First-principles data

Task: estimate the LDA result for the scandium aluminum nitride Sc2AlN3 (C2/m, no. 12).
Answer: electron effective mass 0.28 m_e

Task: estimate the rev-vdW-DF2 result for ordered Sn0.5Ge0.5Bi2S4 (C2/m, no. 12).
Answer: electron effective mass 0.22 m_e

Task: estimate the PBE result for Sr7CaTi8O24 (Pm-3m) (-0.5% biaxial strain in the (111) plane).
Answer: electron effective mass 0.58 m_e

Task: estimate the PBEsol result for K4Cl3Br (R-3m) (+2% biaxial strain in the (0001) plane).
Answer: electron effective mass 0.42 m_e

Task: estimate the GFN1-xTB (tight binding) result for AlB3P4 (P-43m, no. 215) (+4.5% strain along the [111] axis, no transverse cell relaxation) (remark: doubtful: the gap is so narrow that the bands may be inverted).
Answer: electron effective mass 0.06 m_e

Q: What does LDA give for CaF2 (Pnma)?
A: The electron effective mass is 0.53 m_e.

Q: What does PBEsol give for the barium lead zirconium oxide BaPbZr2O6 (I-42m, no. 121) (remark: doubtful)?
A: The electron effective mass is 0.48 m_e.

Q: What does PBEsol give for indium digermanate (Fd-3m, no. 227) (pressurized to 6 GPa)?
A: The electron effective mass is 0.20 m_e.

Task: estimate the PBE result for the hafnium zirconium oxide Hf2ZrO6 (P-3m1, no. 164) (pressurized to 5 GPa).
Answer: electron effective mass 1.01 m_e

Task: estimate the r2SCAN result for I2PPbY (P-6m2, no. 187).
Answer: electron effective mass 1.05 m_e

Q: What does GLLB-SC give for GeSiO4 (P21/c) (-1% uniaxial strain along [001])?
A: The electron effective mass is 0.39 m_e.

When Mg2Sn (antifluorite, Fm-3m) at ambient pressure is measured, the electron mass is 0.37 m_e (density-of-states).
Q: What does r2SCAN give for cubic dimagnesium stannide (pressurized to 4.5 GPa)?
A: The electron effective mass is 0.23 m_e.

Measurements on unstrained InGaZnO4 (amorphous) find an electron mass of 0.34 m_e.
Task: estimate the BLYP result for indium gallium zinc oxide (R3m, no. 160) ([0001] axis strained uniaxially by -3.6%).
Answer: electron effective mass 0.17 m_e

Task: estimate the SCAN result for ordered In0.2Al0.8P (R3m, no. 160) ([0001] axis strained uniaxially by -1%) (remark: doubtful: the differences between the cells may be largely numerical noise or rounding).
Answer: electron effective mass 0.34 m_e

Q: What does PBE+D3(BJ) give for As2Cl12Cs4Mg (R-3m, no. 166) (under biaxial strain of -0.5% in the (10-10) plane) (remark: doubtful)?
A: The electron effective mass is 0.54 m_e.

Q: What does PBEsol give for chalcopyrite cadmium silicon diarsenide?
A: The electron effective mass is 0.05 m_e.

Task: estimate the PBEsol result for ordered MgS0.875Se0.125 (P3m1, no. 156).
Answer: electron effective mass 0.25 m_e

Task: estimate the GFN1-xTB (tight binding) result for Ge6Si5Sn (Cm, no. 8) ([100] axis strained uniaxially by +1.2%) (remark: doubtful: the gap is so narrow that the bands may be inverted).
Answer: electron effective mass 0.29 m_e

Task: estimate the r²SCAN+rVV10 result for ordered PbZr0.5Ti0.5O3 (Pmm2, no. 25) (remark: doubtful).
Answer: electron effective mass 1.21 m_e

Task: estimate the GLLB-SC result for HfSiC2 (Cm) (+1.2% shear strain between [001] and [010]) (remark: doubtful).
Answer: electron effective mass 0.87 m_e

Task: estimate the PBEsol result for the strontium lead titanium oxide Sr2PbTiO6 (P4/mmm, no. 123).
Answer: electron effective mass 0.21 m_e

Task: estimate the rev-vdW-DF2 result for ordered W0.5Mo0.5S0.5Te1.5 (P3m1, no. 156) (remark: doubtful: the gap is so narrow that the bands may be inverted).
Answer: electron effective mass 0.81 m_e

Task: estimate the PBE result for the indium gallium cadmium oxide InGaCdO4 (R3m, no. 160) (strained +6.75% in shear between [1-100] and [11-20]) (remark: doubtful: differences from other cells or methods may come from unequal k-meshes, smearings or other settings).
Answer: electron effective mass 0.14 m_e

Task: estimate the LDA result for the calcium zirconium lead oxide Ca2ZrPbO6 (P4/mmm, no. 123).
Answer: electron effective mass 0.33 m_e